Simulation summary

Sr2CrNbO6 (space group C2/m), at 4 GPa
functional: HSE06 hybrid DFT
remark: not the ground state
largest spin moment on one atom: 2.535 μB

CsGaH2 (space group Cmcm)
functional: TM
remark: doubtful
electron effective mass: 0.14 m_e

Pd2InGa (space group Cmmm)
functional: HSE06 hybrid DFT
volume: 16 Å³/atom

K2NbO3F (space group I4mm)
functional: DSH
computed band gap: 4.8 eV